DFT results

Task: estimate the optB88-vdW//r²SCAN+rVV10 result for the reaction C10H23Si* + H2 → C10H24Si + H* at a full inhibitor layer of (dimethylamino)dimethyl(octyl)silane (bound by SiMe2(nOct)(NMe2) + H* → SiC10H23* + C2H7N; 2.8 per nm²) on amorphous SiO2 with 4.1×10¹⁴ OH/cm² (supercell area of 1.45 nm²) (remark: r2SCAN+rVV10 missed its lab check on layers' densities and losses; crowded by its periodic images; one patch of a glass that a learned potential made; the reference surface relaxed to a lower form; the slab has a lower form).
Answer: activation barrier from the adsorbed state 2.47 eV and E_TS − E(separated reactants) 2.40 eV

Task: estimate the transition-state theory on r²SCAN+rVV10 result for the reaction SiH3(NSi2H6) → SiH2(NSi2H6)* + H* at a full inhibitor layer of aniline (bound by aniline → C6H6N* + ½ H2; 4.5 per nm²) on clean TiN(100) surface (10 Pa gas pressure, 1.78 nm² cell) (remark: not checked against measurements; its electronic state is in doubt; with estimated vibrations).
Answer: activation energy for reaction out of the adsorbed state from the Arrhenius equation at 250 °C 1.51 eV, log10 A (s⁻¹), reaction from the adsorbed state, 250 °C 8.5 and log10 of the forward rate constant from the adsorbed state (s⁻¹) at 250 °C -6.1

Q: What does transition-state theory on optB88-vdW//r²SCAN+rVV10 give for tetrakis(dimethylamido)hafnium adsorbed on a full inhibitor layer of aniline (bound by aniline → C6H6N* + ½ H2; 2.7 per nm²) on W(110) (clean surface) (supercell area of 1.48 nm²) (remark: not checked against measurements; with estimated vibrations)?
A: The E_a(molecular desorption, 250 °C) in the Arrhenius rate law is 1.00 eV, the log10[k_des,mol (s⁻¹)] at 150 °C is 7.1, the log10[k_des,mol (s⁻¹)] at 250 °C is 9.4 and the log10[k_des,mol (s⁻¹)] at 350 °C is 11.0.

Task: estimate the transition-state theory on optB88-vdW//r²SCAN+rVV10 result for the reaction F* + Hf(NEtMe)4 → NEtMe* + HfF(NEtMe)3 (Hf(NEtMe)4 = tetrakis(ethylmethylamido)hafnium) on a-HfO2 with 6.7 F/nm² (10 Pa gas pressure, 1.19 nm² cell) (remark: r2SCAN+rVV10 missed its lab check on sticking probabilities; a higher saddle may lie on the way; crowded by its periodic images; one patch of a glass that a learned potential made; the slab has a lower form).
Answer: activation energy for reaction out of the adsorbed state from the Arrhenius equation at 250 °C 0.63 eV, log10 of the forward rate constant from the adsorbed state (s⁻¹) at 250 °C 5.1, log10 of the reverse rate constant in s⁻¹ at 250 °C 8.3 and base-10 logarithm of the per-site forward rate in s⁻¹ at 250 °C, assuming no reverse reaction 4.0

Task: estimate the transition-state theory on optB88-vdW//r²SCAN+rVV10 result for the reaction RuO4 → RuO4* (between the inhibitors) at a full inhibitor layer of butanoic acid (bound by nPrCOOH → C4H7O2* + ½ H2; 6.3 per nm²) on Ru(0001) (clean surface) (10 Pa gas pressure, 1.57 nm² cell) (remark: not checked against measurements; from a constrained structure, not a true saddle; the adsorbed precursor is ionized, so this holds only at about one per cell; the inhibitors move aside, over an unknown barrier; the top may be a constrained point on the way into the layer; with estimated vibrations).
Answer: log10 of the forward rate constant from the adsorbed state (s⁻¹) at 250 °C -13.2